{"compound": "amorphous SiO2 surface with 4.1 F atoms per nm²", "system": "reaction HfCl4 → HfCl3* + Cl* (opening one of the surface's Si-O bonds), supercell area 1.45 nm², p_gas = 10 Pa", "method": "transition-state theory on r²SCAN+rVV10", "remark": "this method missed its lab check on sticking probabilities; one patch of a glass that a learned potential made; the slab has a lower form; with estimated vibrations", "log10 of the prefactor of the reaction from the adsorbed state in s⁻¹ (250 °C)": 12.2, "log10 of the rate constant of the reaction from the adsorbed state in s⁻¹ (250 °C)": 0.8}
{"compound": "bare Ru(0001)", "system": "reaction [C4H7O]* + Ru(dmbd)(CO)3 → [C4H7O]Ru(dmbd)(CO)2* + CO (Ru(dmbd)(CO)3 = tricarbonyl(2,3-dimethylbutadiene)ruthenium) at a full inhibitor layer of butanal (bound by butanal → C4H7O* + ½ H2; 3.8 per nm²), 1.57 nm² cell, gas at 10 Pa", "method": "transition-state theory on r²SCAN+rVV10", "remark": "not checked against measurements; from a constrained structure, not a true saddle; the constraint may raise the top; the products lie above the transition state; with estimated vibrations", "log10 of the prefactor of the reaction from the adsorbed state in s⁻¹ (250 °C)": 11.7, "log10 of the rate constant of the reaction from the adsorbed state in s⁻¹ (250 °C)": -10.7}
{"compound": "bare W(110)", "system": "reaction Et2S → C2H5S* + C2H5* (Et2S = diethyl sulfide), 1.13 nm² cell, gas at 10 Pa", "method": "transition-state theory on r²SCAN+rVV10", "remark": "this method missed its lab check on sticking probabilities; with estimated vibrations", "log10 of the prefactor of the reaction from the adsorbed state in s⁻¹ (250 °C)": 13.0, "log10 of the rate constant of the reaction from the adsorbed state in s⁻¹ (250 °C)": 6.0}